First-principles data

revTPSS gives ordered ZnS₀.₆Te₀.₄ in I4̄m2, tetragonal a hole effective mass (harmonic mean over directions) of 0.305 mₑ.

PET-OMAD-S (machine-learned potential) predicts that MoIrZn in P4mm has an arithmetic mean of the Voigt and Reuss shear moduli of 101.7 GPa, a VRH Young's modulus of 261.0 GPa, a c11 of 410.0 GPa, a c12 of 83.90 GPa, a c13 of 158.5 GPa and a c33 of 227.2 GPa.

SCAN gives HfAuSn in F-43m an average DOS within approximately ±0.2 eV of the Fermi level of 0.645 states/eV per atom and a mean Fermi velocity ⟨vF⟩ of 4.684 10⁵ m/s.

HSE03 gives Cd4LaY in F-43m a theoretical VBM–CBM gap of 0.00 eV.